Calculated properties

[r2SCAN-D4//ωB97X-D3(BJ)] gas-phase ion-pair formation e⁻ + Ti(NH2)(NMe2) → Ti(NH2)⁺ + NMe2⁻ + e⁻ (remark: not checked against measurements; a structure keeps a stray imaginary mode): thermodynamic energy threshold E_thr at 0 K = 9.49 eV